Within r²SCAN, Y2BiGaO5 (P-6m2) is found to have a G of 50 GPa and an E-modulus of 135 GPa.